Crystal, Space group, Case, Theory, Remark, Overall ΔE per removed atom [eV]
Cu(111) with an adatom, -, "reaction Cu* + 2 HCl(g) + PMe3(g) → CuCl2(PMe3)(g) + H2(g) at the added Cu atom (originally bonded to 3 Cu), 1.37 nm² cell", rev-vdW-DF2//r2SCAN+rVV10, not checked against measurements, -1.15
α-AlF3(01-12) with one extra AlF3 formula unit, -, "reaction Al* + 3 F* + HCl(g) → AlF2Cl(g) + HF(g) at the added Al atom (originally bonded to 5 F), in-plane supercell area: 1.92 nm2", r2SCAN+rVV10, this method missed its lab check on which materials etch, 3.73
HfF4(100) with one added HfF4 unit, -, "reaction Hf* + 4 F* + 2 NH3(g) → HfF4(NH3)2(g) at the added Hf atom (originally bonded to 6 F), in-plane supercell area: 1.52 nm2", rev-vdW-DF2//r2SCAN+rVV10, not checked against measurements, -0.39
AgCl bulk, Fm-3m, etch reaction AgCl(s) + SMe2(g) → AgCl(SMe2)(g), HSE06-D3(BJ)//r2SCAN+rVV10, only r2SCAN+rVV10 has a lab check's verdict, 1.03
CoCl2(10-14), -, "reaction Co* + 2 Cl* + 2 CH3CN(g) → Co vacancy + CoCl2(CH3CN)2(g) at a top Co atom (originally bonded to 5 Cl), in-plane supercell area: 1.49 nm2", r2SCAN+rVV10, not checked against measurements, 0.88
CuCl2(001), -, "reaction Cu* + 2 Cl* + CH3CN(g) → Cu vacancy + CuCl2(CH3CN)(g) at a top Cu atom (originally bonded to 4 Cl), in-plane supercell area: 1.67 nm2", r2SCAN+rVV10, not checked against measurements; a lower magnetic state may exist, 2.59
amorphous GaF3 model, -, "reaction Ga* + 3 F* + SiCl4(g) → Ga vacancy + GaF2Cl(g) + SiFCl3(g) at a top Ga atom (originally bonded to 5 F), in-plane supercell area: 1.39 nm2", r2SCAN+rVV10, this method missed its lab check on which materials etch; one site of one small amorphous model, 2.14
Cl-terminated m-HfO2(-111) (9.2 Cl nm⁻²), -, "reaction Hf* + 4 Cl* + 2 CO(g) → Hf vacancy + HfCl4(CO)2(g) at a top Hf atom (originally bonded to 4 O and 3 Cl), in-plane supercell area: 1.31 nm2", ωB97M-V//r2SCAN+rVV10, not checked against measurements; includes the strain of a crowded layer; may include a rearrangement of the surface, 1.35
F-terminated β-Ga2O3(010) (11.6 F/nm²), -, "reaction Ga* + 3 F* + 3 Hhfac(g) → Ga vacancy + Ga(hfac)3(g) + 3 HF(g) at a top Ga atom (originally bonded to 3 F and 2 O), in-plane supercell area: 1.37 nm2", rev-vdW-DF2//r2SCAN+rVV10, "r2SCAN+rVV10 missed its lab check on which materials etch; the surface is metastable, as it has a lower form", 2.79
MgCl2(10-14), -, "reaction Mg* + 2 Cl* + H2(g) → Mg vacancy + MgHCl(g) + HCl(g) at a top Mg atom (originally bonded to 5 Cl), in-plane supercell area: 1.56 nm2", RPBE//r2SCAN+rVV10, r2SCAN+rVV10 missed its lab check on which materials etch, 3.70
ScF3(100) at its fivefold site, -, "reaction Sc* + 3 F* + 3 Sn(acac)2(g) → Sc vacancy + Sc(acac)3(g) + 3 SnF(acac)(g) at a top Sc atom (originally bonded to 5 F), 1.62 nm² cell", RPBE//r2SCAN+rVV10, r2SCAN+rVV10 missed its lab check on which materials etch; the vacancy's form may be peculiar to r2SCAN+rVV10, 2.55
ZnO bulk, P63mc, etch reaction ZnO(s) + 2 HCl(g) + 2 CH3CN(g) → ZnCl2(CH3CN)2(g) + H2O(g), RPBE//r2SCAN+rVV10, only r2SCAN+rVV10 has a lab check's verdict, -1.41
NiF2(110), -, "reaction Ni* + 2 F* + CH4(g) → Ni vacancy + NiF(CH3)(g) + HF(g) at a top Ni atom (originally bonded to 5 F), 1.20 nm² cell", RPBE//r2SCAN+rVV10, r2SCAN+rVV10 missed its lab check on which materials etch, 3.96
YF3(010), -, "reaction Y* + 3 F* + CH4(g) → Y vacancy + YF2(CH3)(g) + HF(g) at a top Y atom (originally bonded to 8 F), in-plane supercell area: 1.66 nm2", ωB97M-V//r2SCAN+rVV10, r2SCAN+rVV10 missed its lab check on which materials etch, 9.35
fluorinated bixbyite In2O3(111) with 3.4 F/nm², -, "reaction In* + 3 F* + 3 CH4(g) → In vacancy + In(CH3)3(g) + 3 HF(g) at a top In atom (originally bonded to 3 O and 3 F), in-plane supercell area: 1.78 nm2", ωB97M-V//r2SCAN+rVV10, r2SCAN+rVV10 missed its lab check on which materials etch, 9.13
adsorbate-free Sc2O3(111) (bixbyite), -, "reaction Sc* + 3 HCOOH(g) → Sc vacancy holding 3 H + Sc(HCOO)3(g) at a top Sc atom (originally bonded to 5 O), in-plane supercell area: 1.67 nm2", r2SCAN+rVV10, this method missed its lab check on which materials etch; the last uptake includes an O atom's return to its site, -0.61
CaF2(111), -, "reaction Ca* + 2 F* + Hhfac(g) → Ca vacancy + CaF(hfac)(g) + HF(g) at a top Ca atom (originally bonded to 7 F), 1.52 nm² cell", ωB97M-V//r2SCAN+rVV10, r2SCAN+rVV10 missed its lab check on which materials etch, 5.76
"surface-fluorinated α-Al2O3(0001), 15.3 F nm⁻²", -, "reaction Al* + 3 F* + PEt3(g) → Al vacancy + AlF3(PEt3)(g) at a top Al atom (originally bonded to 3 O and 3 F), in-plane supercell area: 1.37 nm2", ωB97M-V//r2SCAN+rVV10, not checked against measurements, 3.02
LaF3(0001), -, "reaction La* + 3 F* + 2 HBr(g) → La vacancy + LaFBr2(g) + 2 HF(g) at a top La atom (originally bonded to 9 F), in-plane supercell area: 1.33 nm2", r2SCAN+rVV10, this method missed its lab check on which materials etch, 6.21
MnCl2 bulk, R-3m, etch reaction MnCl2(s) + TMEDA(g) → MnCl2(TMEDA)(g) (TMEDA = tetramethylethylenediamine), ωB97M-V//r2SCAN+rVV10, only r2SCAN+rVV10 has a lab check's verdict, 0.30
bulk MgO, Fm-3m, etch reaction MgO(s) + 2 CH3COOH(g) → Mg(CH3COO)2(g) + H2O(g), ωB97M-V//r2SCAN+rVV10, only r2SCAN+rVV10 has a lab check's verdict, 1.00
bulk ZrF4, C2/c, etch reaction ZrF4(s) + 3 iPrOH(g) → ZrF(OiPr)3(g) + 3 HF(g), HSE06-D3(BJ)//r2SCAN+rVV10, only r2SCAN+rVV10 has a lab check's verdict, 3.35
SnF4(001), -, "reaction Sn* + 4 F* + 2 PMe3(g) → Sn vacancy + SnF4(PMe3)2(g) at a top Sn atom (originally bonded to 6 F), in-plane supercell area: 1.65 nm2", ωB97M-V//r2SCAN+rVV10, not checked against measurements, 1.83
fluorinated m-ZrO2(-111) with 18.0 F/nm², -, "reaction Zr* + 4 F* + Zn(C2H5)2(g) → Zr vacancy + ZrF3(C2H5)(g) + ZnF(C2H5)(g) at a top Zr atom (originally bonded to already come out onto the surface, 6.4 Å from its site, and has 6 F), for a reconstructed variant of the surface, lateral cell area 1.33 nm²", r2SCAN+rVV10, "this method missed its lab check on which materials etch; the surface has many rebuilt forms, and lower ones may exist; the surface is metastable, as it has a lower form", 3.65